{"formula": "transition state of the gas-phase reaction CoCp(CO)2 + Si(OCH3)(OSiH3)3 → Co(CH3O)(CO)2 + Si(OSiH3)3(cyclo[CHCHCHCHCH])", "case": "triplet path, step 1 of 2; second reactant: a molecular model of a methoxy group; surface modeled: silica", "xc": "ωB97X-D3(BJ)", "Si-C distance (bond that the reaction forms) [Å]": 2.30, "Si-C Mayer bond order (bond that the reaction forms)": 0.48}